Relaxed structures from a DFT study of atomic F adsorbed on Ru/Si-terminated CsCl-type RuSi(110) precovered with 10.3 F per nm²

They can include metastable forms and reference structures, such as a clean host or a free molecule. Learned potentials proposed many of the starting structures, and made any amorphous part.

A slab (F10Ru32Si32), relaxed in rev-vdW-DF2 with the first 32 atoms held:
74
Lattice="10.1525 0 0 -3.3842 9.5719 0 0 0 22.5" pbc="T T F"
Ru 0.846 1.196 6
Si 3.384 1.196 6
Ru 5.922 1.196 6
Si 8.46 1.196 6
Si 0 3.59 6
Ru 2.538 3.59 6
Si 5.076 3.59 6
Ru 7.614 3.59 6
Ru -0.846 5.982 6
Si 1.692 5.982 6
Ru 4.23 5.982 6
Si 6.768 5.982 6
Si -1.692 8.375 6
Ru 0.846 8.375 6
Si 3.384 8.375 6
Ru 5.922 8.375 6
Si 0 0 8.072
Ru 2.538 0 8.072
Si 5.076 0 8.072
Ru 7.614 0 8.072
Ru -0.846 2.393 8.072
Si 1.692 2.393 8.072
Ru 4.23 2.393 8.072
Si 6.768 2.393 8.072
Si -1.692 4.786 8.072
Ru 0.846 4.786 8.072
Si 3.384 4.786 8.072
Ru 5.922 4.786 8.072
Ru -2.538 7.179 8.072
Si 0 7.179 8.072
Ru 2.538 7.179 8.072
Si 5.076 7.179 8.072
Ru 5.906 1.215 9.991
Ru 2.503 3.576 10.017
Ru 7.602 3.591 9.99
Ru -0.832 5.982 9.99
Ru 4.268 5.999 10.018
Ru 0.863 8.358 9.991
Ru 0.86 1.172 10.126
Ru 5.912 8.405 10.121
Si 3.419 1.192 10.193
Si 8.418 1.218 10.176
Si -0.036 3.628 10.175
Si 5.062 3.602 10.218
Si 6.805 5.943 10.176
Si 1.707 5.971 10.217
Si -1.65 8.354 10.176
Si 3.35 8.38 10.192
Ru 7.445 0.095 12.079
Ru 9.256 2.442 12.069
Ru 4.121 2.493 12.117
Ru 6.031 4.719 12.116
Ru 0.738 4.852 12.115
Ru -2.491 7.132 12.069
Ru 2.647 7.078 12.116
Ru -0.675 9.474 12.078
Si 10.149 0.001 12.215
Si 1.685 2.445 12.325
Si 5.084 7.125 12.328
Si 6.828 2.414 12.724
Si -0.057 7.156 12.722
Si -1.692 4.787 12.782
Si 5.076 0.001 12.969
Si 3.382 4.786 13.003
F 1.492 2.12 13.924
F 5.272 7.45 13.929
F -3.381 9.568 13.851
F 4.571 1.134 14.113
F 2.149 4.695 14.136
F 4.614 4.875 14.137
F 2.199 8.441 14.114
F -0.094 7.163 14.349
F 6.863 2.408 14.351
F 8.459 4.786 14.406

A slab (F10Ru32Si32), relaxed in rev-vdW-DF2 with the first 32 atoms held:
74
Lattice="10.1525 0 0 -3.3842 9.5719 0 0 0 22.5" pbc="T T F"
Ru 0.846 1.196 6
Si 3.384 1.196 6
Ru 5.922 1.196 6
Si 8.46 1.196 6
Si 0 3.59 6
Ru 2.538 3.59 6
Si 5.076 3.59 6
Ru 7.614 3.59 6
Ru -0.846 5.982 6
Si 1.692 5.982 6
Ru 4.23 5.982 6
Si 6.768 5.982 6
Si -1.692 8.375 6
Ru 0.846 8.375 6
Si 3.384 8.375 6
Ru 5.922 8.375 6
Si 0 0 8.072
Ru 2.538 0 8.072
Si 5.076 0 8.072
Ru 7.614 0 8.072
Ru -0.846 2.393 8.072
Si 1.692 2.393 8.072
Ru 4.23 2.393 8.072
Si 6.768 2.393 8.072
Si -1.692 4.786 8.072
Ru 0.846 4.786 8.072
Si 3.384 4.786 8.072
Ru 5.922 4.786 8.072
Ru -2.538 7.179 8.072
Si 0 7.179 8.072
Ru 2.538 7.179 8.072
Si 5.076 7.179 8.072
Ru 0.853 1.21 9.983
Ru 5.923 1.196 10.031
Ru 2.532 3.594 10.004
Ru 7.626 3.607 10.049
Ru -0.843 5.98 9.986
Ru 4.22 5.972 9.983
Ru 0.833 8.359 10.049
Ru 5.947 8.358 9.989
Si 3.398 1.205 10.243
Si 8.461 1.184 10.2
Si 0.014 3.572 10.21
Si 5.073 3.574 10.243
Si 1.713 5.975 10.21
Si 6.777 5.99 10.154
Si -1.697 8.365 10.154
Si 3.396 8.379 10.2
Ru 2.444 0.043 12.131
Ru -0.789 2.294 12.088
Ru 0.752 4.852 12.103
Ru 5.851 4.86 12.131
Ru -2.46 7.123 12.111
Ru 2.651 7.158 12.088
Ru 4.524 9.365 12.066
Ru 4.014 2.546 12.223
Si 8.311 4.67 12.543
Si 0.059 7.359 12.544
Si 1.573 2.488 12.742
Si 3.255 4.866 12.742
Si 5.225 7.137 12.803
Si -3.295 9.445 12.803
Si 4.204 0.644 13.637
Si 5.87 3.001 13.638
F 7.196 2.009 13.674
F 2.196 9.296 13.673
F -1.563 4.503 14.155
F 0.309 7.15 14.155
F 1.384 2.58 14.356
F 3.103 5.015 14.356
F 5.139 7.132 14.424
F -3.319 9.528 14.425
F 3.83 0.679 15.185
F 5.713 3.342 15.186

A slab (F10Ru32Si32), relaxed in rev-vdW-DF2 with the first 32 atoms held:
74
Lattice="10.1525 0 0 -3.3842 9.5719 0 0 0 22.5" pbc="T T F"
Ru 0.846 1.196 6
Si 3.384 1.196 6
Ru 5.922 1.196 6
Si 8.46 1.196 6
Si 0 3.59 6
Ru 2.538 3.59 6
Si 5.076 3.59 6
Ru 7.614 3.59 6
Ru -0.846 5.982 6
Si 1.692 5.982 6
Ru 4.23 5.982 6
Si 6.768 5.982 6
Si -1.692 8.375 6
Ru 0.846 8.375 6
Si 3.384 8.375 6
Ru 5.922 8.375 6
Si 0 0 8.072
Ru 2.538 0 8.072
Si 5.076 0 8.072
Ru 7.614 0 8.072
Ru -0.846 2.393 8.072
Si 1.692 2.393 8.072
Ru 4.23 2.393 8.072
Si 6.768 2.393 8.072
Si -1.692 4.786 8.072
Ru 0.846 4.786 8.072
Si 3.384 4.786 8.072
Ru 5.922 4.786 8.072
Ru -2.538 7.179 8.072
Si 0 7.179 8.072
Ru 2.538 7.179 8.072
Si 5.076 7.179 8.072
Ru 0.862 1.22 10.013
Ru 5.944 1.192 9.988
Ru 7.627 3.571 9.988
Ru -0.858 6.001 9.988
Ru 0.824 8.382 9.988
Ru 5.907 8.354 10.013
Ru 2.548 3.603 10.141
Ru 4.223 5.973 10.147
Si 3.409 1.163 10.18
Si 8.483 1.181 10.212
Si -0.041 3.603 10.181
Si 5.117 3.561 10.182
Si 1.652 6.011 10.183
Si 6.81 5.969 10.181
Si -1.715 8.392 10.212
Si 3.358 8.41 10.182
Ru 2.492 0.033 12.109
Ru 4.349 2.277 12.071
Ru -0.802 2.36 12.11
Ru 6.073 4.71 12.071
Ru 0.697 4.86 12.07
Ru 7.568 7.21 12.109
Ru 2.414 7.296 12.07
Ru 4.275 9.541 12.11
Si 3.396 4.776 12.203
Si 5.106 7.226 12.349
Si 1.658 2.348 12.354
Si 6.757 2.4 12.673
Si 0.007 7.171 12.671
Si -3.385 9.571 12.722
Si -1.69 4.783 12.993
Si 1.693 9.569 12.993
F 3.366 4.798 13.836
F 1.861 2.629 13.958
F 4.906 6.938 13.953
F 3.856 0.142 14.144
F -1.151 3.679 14.145
F 7.918 5.886 14.142
F 2.914 9.429 14.145
F 10.149 0 14.349
F 6.699 2.44 14.304
F 0.066 7.129 14.303

A slab (F10Ru32Si32), relaxed in rev-vdW-DF2 with the first 32 atoms held:
74
Lattice="10.1525 0 0 -3.3842 9.5719 0 0 0 22.5" pbc="T T F"
Ru 0.846 1.196 6
Si 3.384 1.196 6
Ru 5.922 1.196 6
Si 8.46 1.196 6
Si 0 3.59 6
Ru 2.538 3.59 6
Si 5.076 3.59 6
Ru 7.614 3.59 6
Ru -0.846 5.982 6
Si 1.692 5.982 6
Ru 4.23 5.982 6
Si 6.768 5.982 6
Si -1.692 8.375 6
Ru 0.846 8.375 6
Si 3.384 8.375 6
Ru 5.922 8.375 6
Si 0 0 8.072
Ru 2.538 0 8.072
Si 5.076 0 8.072
Ru 7.614 0 8.072
Ru -0.846 2.393 8.072
Si 1.692 2.393 8.072
Ru 4.23 2.393 8.072
Si 6.768 2.393 8.072
Si -1.692 4.786 8.072
Ru 0.846 4.786 8.072
Si 3.384 4.786 8.072
Ru 5.922 4.786 8.072
Ru -2.538 7.179 8.072
Si 0 7.179 8.072
Ru 2.538 7.179 8.072
Si 5.076 7.179 8.072
Ru 5.922 1.197 10.015
Ru 2.498 3.549 10.033
Ru 7.612 3.604 10.046
Ru -0.846 5.983 9.96
Ru 4.23 5.983 9.959
Ru 0.849 8.361 10.046
Ru 5.963 8.416 10.032
Si -0.026 3.617 10.113
Si -1.666 8.347 10.113
Ru 0.846 1.197 10.202
Si 5.095 3.58 10.161
Si 1.709 5.986 10.184
Si 6.751 5.979 10.184
Si 3.366 8.384 10.162
Si 3.44 1.184 10.267
Si 8.405 1.208 10.267
Ru 9.272 2.457 12.118
Ru 0.693 4.862 12.06
Ru 5.741 4.883 12.077
Ru -2.386 7.102 12.061
Ru 2.72 7.08 12.077
Ru -0.812 9.505 12.118
Ru 4.13 2.586 12.175
Ru 4.331 9.376 12.175
Si 1.738 2.499 12.277
Si 6.722 9.464 12.279
Si 8.255 4.648 12.598
Si 0.205 7.315 12.599
Si 3.192 4.833 12.777
Si 5.267 7.13 12.777
Si 4.211 0.538 13.601
Si 7.631 1.852 13.599
F 6.116 2.549 13.721
F 2.342 9.414 13.723
F 1.123 2.469 13.832
F -2.817 9.494 13.834
F 8.073 4.775 14.234
F 0.388 7.186 14.235
F 3.122 4.763 14.401
F 5.338 7.2 14.402
F 3.944 0.853 15.138
F 7.895 1.539 15.138

A slab (F11Ru32Si32), relaxed in rev-vdW-DF2 with the first 32 atoms held:
75
Lattice="10.1525 0 0 -3.3842 9.5719 0 0 0 22.5" pbc="T T F"
Ru 0.846 1.196 6
Si 3.384 1.196 6
Ru 5.922 1.196 6
Si 8.46 1.196 6
Si 0 3.59 6
Ru 2.538 3.59 6
Si 5.076 3.59 6
Ru 7.614 3.59 6
Ru -0.846 5.982 6
Si 1.692 5.982 6
Ru 4.23 5.982 6
Si 6.768 5.982 6
Si -1.692 8.375 6
Ru 0.846 8.375 6
Si 3.384 8.375 6
Ru 5.922 8.375 6
Si 0 0 8.072
Ru 2.538 0 8.072
Si 5.076 0 8.072
Ru 7.614 0 8.072
Ru -0.846 2.393 8.072
Si 1.692 2.393 8.072
Ru 4.23 2.393 8.072
Si 6.768 2.393 8.072
Si -1.692 4.786 8.072
Ru 0.846 4.786 8.072
Si 3.384 4.786 8.072
Ru 5.922 4.786 8.072
Ru -2.538 7.179 8.072
Si 0 7.179 8.072
Ru 2.538 7.179 8.072
Si 5.076 7.179 8.072
Ru 5.919 1.168 10.015
Ru 2.49 3.533 10.033
Ru 7.596 3.586 10.013
Ru -0.87 5.973 9.976
Ru 0.846 8.363 9.956
Si -0.032 3.618 10.134
Si 5.113 3.559 10.105
Ru 4.187 5.942 10.067
Si 3.402 8.341 10.145
Ru 5.944 8.372 10.055
Ru 0.838 1.148 10.202
Si 3.423 1.183 10.173
Si 1.645 6.002 10.173
Si -1.638 8.334 10.188
Si 8.4 1.239 10.26
Si 6.746 5.984 10.281
Ru 4.238 2.535 12.037
Ru 2.372 7.331 12.046
Ru -0.866 2.473 12.109
Ru 0.777 4.816 12.051
Ru -2.345 7.091 12.123
Ru -0.66 9.488 12.074
Ru 4.126 9.562 12.107
Si 1.837 2.363 12.229
Ru 5.86 4.797 12.155
Si 6.721 9.47 12.205
Si 3.347 5.036 12.408
Si 5.11 0.205 12.699
Si 8.401 4.664 12.743
Si 0.034 7.121 12.764
Si 7.451 1.894 13.509
F 6.073 2.893 13.657
F 0.185 0.129 13.814
F 1.406 2.493 13.817
F 4.626 7.592 13.845
F 3.01 4.984 14.024
Si 5.704 6.338 13.955
F 4.999 0.326 14.331
F 7.078 7.177 14.328
F 8.398 4.703 14.382
F 0.047 7.166 14.389
F 7.751 1.694 15.06
F 5.369 5.666 15.357

A slab (F11Ru32Si32), relaxed in rev-vdW-DF2 with the first 32 atoms held:
75
Lattice="10.1525 0 0 -3.3842 9.5719 0 0 0 22.5" pbc="T T F"
Ru 0.846 1.196 6
Si 3.384 1.196 6
Ru 5.922 1.196 6
Si 8.46 1.196 6
Si 0 3.59 6
Ru 2.538 3.59 6
Si 5.076 3.59 6
Ru 7.614 3.59 6
Ru -0.846 5.982 6
Si 1.692 5.982 6
Ru 4.23 5.982 6
Si 6.768 5.982 6
Si -1.692 8.375 6
Ru 0.846 8.375 6
Si 3.384 8.375 6
Ru 5.922 8.375 6
Si 0 0 8.072
Ru 2.538 0 8.072
Si 5.076 0 8.072
Ru 7.614 0 8.072
Ru -0.846 2.393 8.072
Si 1.692 2.393 8.072
Ru 4.23 2.393 8.072
Si 6.768 2.393 8.072
Si -1.692 4.786 8.072
Ru 0.846 4.786 8.072
Si 3.384 4.786 8.072
Ru 5.922 4.786 8.072
Ru -2.538 7.179 8.072
Si 0 7.179 8.072
Ru 2.538 7.179 8.072
Si 5.076 7.179 8.072
Ru 4.244 5.993 9.929
Ru 0.849 1.183 9.951
Ru 2.519 3.602 9.98
Ru 5.942 8.347 9.975
Si 3.297 1.224 10.13
Si 5.027 3.601 10.1
Ru 7.564 3.554 10.131
Ru -0.877 5.991 10.056
Ru 0.886 8.401 10.141
Si 8.529 1.212 10.176
Si 1.673 5.962 10.159
Si 3.374 8.317 10.192
Ru 6.059 1.111 10.311
Si 0.028 3.596 10.268
Si 6.799 6.013 10.26
Si -1.717 8.345 10.31
Ru 4.685 9.188 12.047
Si 4.713 0.149 12.146
Ru 2.265 0.233 12.135
Ru -0.577 2.097 12.094
Ru 4.118 2.484 12.057
Ru 1.021 4.83 12.126
Ru 5.612 4.936 12.115
Ru 3.033 6.769 12.078
Si 6.543 2.722 12.221
Ru 7.32 7.385 12.351
Si 1.737 2.571 12.813
Si 3.384 4.601 13.094
Si 10.13 0.013 13.211
Si 5.08 7.154 13.267
F 2.05 9.188 13.504
F 7.233 2.126 13.586
F -1.344 4.494 13.569
Si 7.379 5.313 13.607
F 0.283 6.78 13.602
Si -1.124 7.542 13.997
F -0.566 9.066 14.316
F 1.555 2.583 14.435
F 3.291 4.682 14.702
F -0.04 0.155 14.814
F 4.908 7.188 14.862
F 6.958 5.092 15.128
F -1.352 7.042 15.496

A slab (F11Ru32Si32), relaxed in rev-vdW-DF2 with the first 32 atoms held:
75
Lattice="10.1525 0 0 -3.3842 9.5719 0 0 0 22.5" pbc="T T F"
Ru 0.846 1.196 6
Si 3.384 1.196 6
Ru 5.922 1.196 6
Si 8.46 1.196 6
Si 0 3.59 6
Ru 2.538 3.59 6
Si 5.076 3.59 6
Ru 7.614 3.59 6
Ru -0.846 5.982 6
Si 1.692 5.982 6
Ru 4.23 5.982 6
Si 6.768 5.982 6
Si -1.692 8.375 6
Ru 0.846 8.375 6
Si 3.384 8.375 6
Ru 5.922 8.375 6
Si 0 0 8.072
Ru 2.538 0 8.072
Si 5.076 0 8.072
Ru 7.614 0 8.072
Ru -0.846 2.393 8.072
Si 1.692 2.393 8.072
Ru 4.23 2.393 8.072
Si 6.768 2.393 8.072
Si -1.692 4.786 8.072
Ru 0.846 4.786 8.072
Si 3.384 4.786 8.072
Ru 5.922 4.786 8.072
Ru -2.538 7.179 8.072
Si 0 7.179 8.072
Ru 2.538 7.179 8.072
Si 5.076 7.179 8.072
Ru 2.547 3.591 9.947
Ru 5.921 8.377 9.932
Ru 0.868 1.198 9.971
Ru 4.221 6.001 9.989
Ru 0.849 8.41 10.044
Ru 7.675 3.707 10.089
Si -1.738 8.398 10.129
Si 8.547 1.184 10.171
Si 0.026 3.554 10.164
Si 5.021 3.586 10.199
Si 1.753 5.963 10.218
Si 6.686 6.026 10.164
Si 3.358 8.373 10.2
Si 3.414 1.221 10.262
Ru 6.055 1.277 10.275
Ru -0.785 6.06 10.261
Ru 1.034 4.588 12.038
Ru 4.637 9.266 12.041
Ru 2.42 0.06 12.139
Ru -0.77 2.319 12.093
Ru 3.929 2.613 12.116
Ru 5.755 4.854 12.081
Ru 2.598 7.177 12.113
Ru 7.421 7.336 12.08
Si 8.22 4.97 12.152
Si -0.066 7.379 12.285
Si 6.949 1.879 12.553
Si 3.336 4.926 12.839
Si 1.618 2.315 12.907
Si 5.08 7.019 12.923
Si 0.148 0.118 12.988
F 6.482 3.169 13.532
F -1.408 4.493 13.639
F -0.008 6.693 13.784
F 6.963 0.841 13.856
Si 3.722 0.127 14.115
F 1.677 8.742 14.055
F 4.394 1.615 14.339
F 1.506 2.51 14.516
F 3.228 4.929 14.459
F 5.045 7.093 14.538
F 10.108 0.078 14.592
F -0.302 9.36 15.528

A slab (F11Ru32Si32), relaxed in rev-vdW-DF2 with the first 32 atoms held:
75
Lattice="10.1525 0 0 -3.3842 9.5719 0 0 0 22.5" pbc="T T F"
Ru 0.846 1.196 6
Si 3.384 1.196 6
Ru 5.922 1.196 6
Si 8.46 1.196 6
Si 0 3.59 6
Ru 2.538 3.59 6
Si 5.076 3.59 6
Ru 7.614 3.59 6
Ru -0.846 5.982 6
Si 1.692 5.982 6
Ru 4.23 5.982 6
Si 6.768 5.982 6
Si -1.692 8.375 6
Ru 0.846 8.375 6
Si 3.384 8.375 6
Ru 5.922 8.375 6
Si 0 0 8.072
Ru 2.538 0 8.072
Si 5.076 0 8.072
Ru 7.614 0 8.072
Ru -0.846 2.393 8.072
Si 1.692 2.393 8.072
Ru 4.23 2.393 8.072
Si 6.768 2.393 8.072
Si -1.692 4.786 8.072
Ru 0.846 4.786 8.072
Si 3.384 4.786 8.072
Ru 5.922 4.786 8.072
Ru -2.538 7.179 8.072
Si 0 7.179 8.072
Ru 2.538 7.179 8.072
Si 5.076 7.179 8.072
Ru 0.844 1.184 9.912
Ru 2.542 3.593 9.942
Ru 5.929 8.379 9.949
Ru 4.227 5.985 9.996
Ru 5.909 1.189 10.063
Si 0.065 3.541 10.111
Ru 7.7 3.602 10.118
Ru 0.758 8.337 10.122
Si -1.759 8.418 10.128
Si 5.05 3.555 10.203
Si 6.702 5.919 10.223
Si 1.737 6.007 10.235
Si 3.373 8.391 10.189
Si 8.427 1.126 10.257
Si 3.388 1.229 10.272
Ru -0.845 5.967 10.365
Ru -0.54 2.162 12.138
Ru 3.679 2.769 12.143
Ru 1.144 4.506 12.068
Ru 5.741 4.741 12.116
Ru 2.698 7.202 12.119
Ru 7.308 7.386 12.053
Ru 2.253 0.194 12.185
Si -1.354 4.416 12.233
Si -0.336 7.5 12.226
Ru 4.64 9.199 12.176
Si 3.377 5.022 12.981
Si 5.059 6.909 12.974
Si -3.278 9.504 13.216
Si 1.557 2.385 13.273
Si 7.826 1.718 13.515
F 6.566 2.764 13.474
F 8.203 5.009 13.64
F 0.171 6.838 13.64
F 1.809 9.023 13.771
Si 3.758 0.238 14.015
F 4.357 1.74 14.308
F 3.202 5.019 14.593
F 5.24 6.927 14.586
F -3.329 9.43 14.82
F 1.605 2.458 14.877
F 7.693 1.195 15.015
F -0.084 9.297 15.448

A slab (F11Ru32Si32), relaxed in rev-vdW-DF2 with the first 32 atoms held:
75
Lattice="10.1525 0 0 -3.3842 9.5719 0 0 0 22.5" pbc="T T F"
Ru 0.846 1.196 6
Si 3.384 1.196 6
Ru 5.922 1.196 6
Si 8.46 1.196 6
Si 0 3.59 6
Ru 2.538 3.59 6
Si 5.076 3.59 6
Ru 7.614 3.59 6
Ru -0.846 5.982 6
Si 1.692 5.982 6
Ru 4.23 5.982 6
Si 6.768 5.982 6
Si -1.692 8.375 6
Ru 0.846 8.375 6
Si 3.384 8.375 6
Ru 5.922 8.375 6
Si 0 0 8.072
Ru 2.538 0 8.072
Si 5.076 0 8.072
Ru 7.614 0 8.072
Ru -0.846 2.393 8.072
Si 1.692 2.393 8.072
Ru 4.23 2.393 8.072
Si 6.768 2.393 8.072
Si -1.692 4.786 8.072
Ru 0.846 4.786 8.072
Si 3.384 4.786 8.072
Ru 5.922 4.786 8.072
Ru -2.538 7.179 8.072
Si 0 7.179 8.072
Ru 2.538 7.179 8.072
Si 5.076 7.179 8.072
Ru 2.547 3.59 9.946
Ru 5.921 8.378 9.932
Ru 0.868 1.198 9.971
Ru 4.222 6.001 9.989
Ru 0.85 8.41 10.045
Ru 7.675 3.708 10.089
Si -1.738 8.398 10.129
Si 8.547 1.184 10.171
Si 0.026 3.554 10.165
Si 5.021 3.586 10.199
Si 1.754 5.963 10.219
Si 6.686 6.026 10.164
Si 3.358 8.372 10.201
Si 3.414 1.22 10.262
Ru 6.055 1.277 10.275
Ru -0.783 6.059 10.261
Ru 1.038 4.586 12.039
Ru 4.638 9.265 12.041
Ru 2.42 0.058 12.138
Ru -0.769 2.318 12.093
Ru 3.927 2.615 12.116
Ru 5.755 4.854 12.081
Ru 2.597 7.177 12.114
Ru 7.422 7.336 12.08
Si 8.221 4.97 12.152
Si -0.064 7.378 12.286
Si 6.95 1.88 12.552
Si 3.338 4.928 12.841
Si 1.619 2.313 12.909
Si 5.082 7.02 12.924
Si 0.149 0.117 12.989
F 6.481 3.169 13.532
F -1.409 4.492 13.639
F -0.009 6.692 13.785
F 6.963 0.841 13.855
Si 3.722 0.124 14.116
F 1.678 8.741 14.055
F 4.393 1.613 14.339
F 1.505 2.509 14.518
F 3.232 4.93 14.46
F 5.047 7.095 14.539
F 10.109 0.076 14.592
F -0.302 9.356 15.527

A slab (F10Ru32Si32), relaxed in rev-vdW-DF2 with the first 32 atoms held:
74
Lattice="10.1525 0 0 -3.3842 9.5719 0 0 0 22.5" pbc="T T F"
Ru 0.846 1.196 6
Si 3.384 1.196 6
Ru 5.922 1.196 6
Si 8.46 1.196 6
Si 0 3.59 6
Ru 2.538 3.59 6
Si 5.076 3.59 6
Ru 7.614 3.59 6
Ru -0.846 5.982 6
Si 1.692 5.982 6
Ru 4.23 5.982 6
Si 6.768 5.982 6
Si -1.692 8.375 6
Ru 0.846 8.375 6
Si 3.384 8.375 6
Ru 5.922 8.375 6
Si 0 0 8.072
Ru 2.538 0 8.072
Si 5.076 0 8.072
Ru 7.614 0 8.072
Ru -0.846 2.393 8.072
Si 1.692 2.393 8.072
Ru 4.23 2.393 8.072
Si 6.768 2.393 8.072
Si -1.692 4.786 8.072
Ru 0.846 4.786 8.072
Si 3.384 4.786 8.072
Ru 5.922 4.786 8.072
Ru -2.538 7.179 8.072
Si 0 7.179 8.072
Ru 2.538 7.179 8.072
Si 5.076 7.179 8.072
Ru 0.857 1.175 9.948
Ru 2.533 3.6 9.94
Ru 4.233 6.021 9.989
Ru 5.937 8.323 10.021
Ru 7.647 3.495 10.119
Si 5.033 3.638 10.101
Ru -0.807 5.973 10.053
Ru 0.852 8.467 10.127
Si 3.301 1.247 10.163
Si 8.534 1.181 10.181
Si 1.689 6.007 10.156
Si 6.845 5.994 10.187
Si 3.392 8.374 10.206
Ru 5.861 1.25 10.278
Si -0.007 3.594 10.304
Si -1.699 8.339 10.29
Ru -0.329 2.059 12.144
Ru 3.997 2.641 12.105
Ru 1.486 4.454 12.108
Ru 5.831 4.886 12.06
Ru 2.56 7.015 12.081
Si 4.978 7.233 12.126
Ru 4.419 9.563 12.061
Ru 2.246 0.217 12.155
Si 4.664 0.257 12.18
Si 6.508 2.652 12.224
Ru 7.483 7.272 12.291
Si 3.674 4.984 13.091
Si 6.618 9.357 13.074
Si 1.789 2.369 13.206
F 7.123 1.919 13.577
F 0.511 6.928 13.574
F 1.986 9.356 13.587
Si 7.385 5.302 13.742
F -1.414 4.404 13.869
Si -0.99 7.492 13.968
F -0.634 9.061 14.356
F 3.582 5.136 14.697
F 6.552 9.443 14.692
F 1.855 2.347 14.812
F 6.813 5.332 15.231
F -1.135 6.901 15.448
